First-principles data

Task: estimate the r²SCAN result for Sc2ZrCu (P4/mmm).
Answer: V/N 20.4 Å^3/atom

Q: What does r²SCAN give for NbNiRu2 (P4/mmm)?
A: The interband contribution to ε2 at 3 eV is 26 and the interband contribution to ε2 at 5 eV is 10.

Q: What does r²SCAN give for ScNiGe (Pnma)?
A: The scandium 3d occupation number per atom is 1.9, the DOS-weighted average of E − EF over occupied Sc 3d states is -2.24 eV, the nickel 3d occupation number per atom is 8.9, the DOS-weighted average of E − EF over occupied Ni 3d states is -2.10 eV, the germanium 4s occupation number per atom is 1.4 and the DOS-weighted average of E − EF over occupied Ge 4s states is -9.25 eV.

Task: estimate the r²SCAN result for V3MnAl2 (P4mm).
Answer: magnetization M 0.08 μ_B/atom

Task: estimate the r²SCAN result for Y2Cu4InGe3 (P-4m2).
Answer: interband contribution to ε2 at 3 eV 14 and interband contribution to ε2 at 5 eV 7.9

Q: What does r²SCAN give for Sr2Au5Zn2 (P4/mmm)?
A: The V/N is 21.6 Å^3/atom.

Q: What does r²SCAN give for Hf4C2TeSe (P-6m2)?
A: The tellurium 5p occupation number per atom is 4.3, the DOS-weighted average of E − EF over occupied Te 5p states is -4.55 eV, the selenium 4p occupation number per atom is 4.5 and the DOS-weighted average of E − EF over occupied Se 4p states is -5.09 eV.

Q: What does r²SCAN give for FeAl6Si2 (P-62m)?
A: The enthalpy of formation is -0.02 eV per atom.